Calculations on gaseous SbH2(NEt2)⁻ (doublet, anion of: (diethylamido)dihydridoantimony) with ωB97X-D3(BJ) (remark: the ion is at best metastable) yield a maximum spin population from Hirshfeld analysis on one lone hydrogen atom attached to the central antimony atom of 0.10 and a Hirshfeld spin population of the diethylamido group of 0.27.